Computed values

DFT-r2SCAN run on SnTiSi in P-1, triclinic finished: density = 5.57 g/cm3, signed distance to the hull of all other phases (positive above) = 92 meV atom⁻¹, energy of cohesion = 4.64 eV/atom, Fermi-level density of states = 0.42 per eV per atom